DFT results

compound, space group, system, method, remark, result
BaTa₂S₆, "C2/m, No. 12", +1% isotropic strain within the (100) plane, HSE06, -, mean electron mass 0.74 electron masses
Sc₃Zr₃MnSb₂, "P6̄2m, No. 189", under an applied pressure of 1 GPa, PBEsol, -, lattice constant a 7.685 Å; lattice constant c 3.672 Å; density 6.251 g/cm³; mean distance to the nearest neighbour 2.813 Å; shortest distance from Mn to its first shell of neighbours 2.591 Å; longest distance from Mn to its first shell of neighbours 2.591 Å
Sr₄Pt₃P, "Pmm2, No. 25", -, LDA, -, density of states within about 0.2 eV of the Fermi level 0.310 states/eV per atom
zircon gadolinium orthovanadate, -, -0.75% isotropic strain within the (100) plane, PBEsol, -, net moment 1.2 μB per atom
WAs, I41md, on the lattice of TaAs, LDA (VWN), -, density of states within about 0.2 eV of the Fermi level 0.722 states/eV per atom; mean Fermi velocity 3.644 10⁵ m/s
CdZnPbSe₄, "I4̄, No. 82", same cell size and shape as CdZnSnSe₄, r2SCAN, -, mean electron mass 0.10 electron masses
SrMg₃SiN₄, "Cm, No. 8", -, RPA@r2SCAN, -, energy of formation -1.0 eV per atom
FeNiAs, "P6̄2m, No. 189", all spins aligned parallel, PBEsol+SOC, -, "density of states within about 0.2 eV of the Fermi level 0.791 states/eV per atom; largest spin moment on one atom 1.511 μB; largest orbital moment on one atom, in size 0.048 μB"
V₂MoSe₆, "P6̄m2, No. 187", -, MACE-MPA-0 (machine-learned potential), doubtful: it includes the strain energy of another functional's geometry, energy of formation -0.7 eV per atom
tin monocarbide (SnC), "P6₃mc, No. 186", [112̄0] axis strained uniaxially by +0.8%, optB88-vdW, -, mean electron mass 0.10 electron masses
PdPtB, "Cm, No. 8", -, TM, doubtful: it includes the strain energy of another functional's geometry, energy relative to the Pmn21 order -0.716 meV/atom
Pd6In, R-3, -, HSEsol, -, calculated band gap 0.0 eV
C₁₄H₈Hg₂I₄S₆, "P1̄, No. 2", +2.25% isotropic strain within the (001) plane, HSE06+D3, -, calculated band gap 2.7 eV
Pb₄SnSe₂Te₃, "Imm2, No. 44", -, GFN1-xTB (tight binding), without LO-TO splitting, top optical phonon 184 cm⁻¹
LiAg₂SbSe₄, "I4̄, No. 82", -, LDA, doubtful: the gap is so narrow that the bands may be crossed or inverted, calculated smallest direct gap 0.142 eV
Ag3LaGa2O6, C2/m, +1% uniaxial strain along [100], r2SCANh+SOC, -, calculated band gap 2.1 eV
NbWCoAl₆, "P2, No. 3", -, vdW-DF2, -, density of states within about 0.2 eV of the Fermi level 0.516 states/eV per atom
Na₂SiMoN₄, "I4̄, No. 82", same cell size and shape as Na₂GeMoN₄, PBEsol, doubtful, hole mass (harmonic mean over directions) 1.789 m_e
AlBiS, "Cmc2₁, No. 36", -1% isotropic strain within the (001) plane, SOGGA, -, volume 26 Å³ per atom
Nb₂GeAs₃, "P4̄m2, No. 115", -, r2SCAN, -, density 7.698 g/cm³; mean distance to the nearest neighbour 2.690 Å; lattice constant a 3.646 Å; lattice constant c 7.843 Å; mean distance from the Nb site to its 9 nearest neighbours 2.752 Å
V₃PdN, "Pm3̄m, No. 221", -, PBEsol, -, density 7.708 g/cm³; mean distance to the nearest neighbour 2.106 Å; lattice constant a 3.890 Å; mean distance from the Pd site to its 12 nearest neighbours 2.751 Å
NbMn4Co, F-43m, -, PBEsol, without LO-TO splitting, top optical phonon 364 cm⁻¹
FeIr4In3, P4/mmm, -, r2SCAN+rVV10, -, net moment 0.6 μB per atom
MnRhNiGa, "Pmmm, No. 47", -, PBEsol, -, net moment 1.1 μB per atom
Mg₂AgAlTe₄, "I4̄2m, No. 121", -0.5% isotropic strain within the (100) plane, PBEsol, -, mean electron mass 0.14 electron masses
Fe₃Al₂Sn, "P3̄m1, No. 164", -, HSE06, doubtful: it includes the strain energy of another functional's geometry, energy of formation 0.3 eV per atom
CuS₂C₂O₆F₆, "P1̄, No. 2", -1.5% axial strain along [010] at fixed cross-section, LDA+U, -, largest spin moment on one atom 0.713 μB
LaInS₂, "R3̄m, No. 166", +3% isotropic strain within the (0001) plane, PET-OMat-S (machine-learned potential), -, volume 30 Å³ per atom
K₃MnCl₅, "I4/mcm, No. 140", ferromagnetically ordered, MGGAC, -, calculated band gap 4.4 eV
Ca₃NbAu₄, "P4/mmm, No. 123", -, PBEsol, -, density 9.819 g/cm³; mean distance to the nearest neighbour 2.978 Å; lattice constant a 3.408 Å; lattice constant c 14.58 Å; mean distance from the Ca site to its 12 nearest neighbours 3.193 Å
Mn₄VFeSi₂N₂, "I422, No. 97", -, r2SCAN, doubtful: it includes the strain energy of another functional's geometry, energy of formation -0.3 eV per atom
Ti₃FePdNi₃, "P4mm, No. 99", -, PBEsol, -, density of states within about 0.2 eV of the Fermi level 1.169 states/eV per atom; spin polarisation near the Fermi level -12.96 %; largest spin moment on one atom 2.788 μB